DD-PBE0 on HSE06 geometries predicts that a substitutional Mg impurity at the Hf site neighboring the Cu interstitial in baddeleyite-type hafnium oxide (charge 0, spin 1/2, about C1 symmetry, nucleus: O with 1 Cu at 1.95 Å and 3 Hf at 2.14 to 2.22 Å, 1.95 Å from the atom with the most spin) has an isotropic ¹⁷O hyperfine coupling a of -39.8 MHz, an axial ¹⁷O hyperfine coupling b (A∥ = a + 2b) of -15.2 MHz, a quadrupole coupling eQVzz/h of ¹⁷O of -3.05 MHz and a net spin on the atom (in its Voronoi cell) of 0.083 electrons. rev-vdW-DF2 predicts that the band of the O-H stretch of weakly hydrogen-bonded OH bonded to Si (one mode per cell) at the reacting site before the step O-MoCl4* + H2S → O-MoCl3(SH)* + HCl (earlier: MoCl5 binds at O-H and loses Cl as HCl) on alpha-cristobalite SiO2 (101) surface carrying 4.9 × 10¹⁴ single silanols/cm² (simulation cell of 1.6 nm²) has a mean length of the stretching bonds of 0.981 Å.